{"compound": "BDy3O9W", "space_group": "P63, no. 173", "method": "DFT (r2SCAN)", "mean onsite force constant of the dysprosium atoms [N/m]": 221, "mean onsite force constant of the tungsten atoms [N/m]": 697, "mean onsite force constant of the boron atoms [N/m]": 656, "mean onsite force constant of the oxygen atoms [N/m]": 264}
{"compound": "Al3Ni2Y", "space_group": "P6/mmm, no. 191", "method": "DFT (r2SCAN)", "mean onsite force constant of the yttrium atoms [N/m]": 110, "mean onsite force constant of the nickel atoms [N/m]": 119, "mean onsite force constant of the aluminum atoms [N/m]": 136}
{"compound": "Co3Sn2S2", "space_group": "R-3m", "method": "DFT (r2SCAN)", "mean onsite force constant of the cobalt atoms [N/m]": 173, "mean onsite force constant of the tin atoms [N/m]": 109, "mean onsite force constant of the sulfur atoms [N/m]": 213}
{"compound": "In2S", "space_group": "P31m, no. 157", "method": "r2SCAN+rVV10", "mean onsite force constant of the indium atoms [N/m]": 43, "mean onsite force constant of the sulfur atoms [N/m]": 50}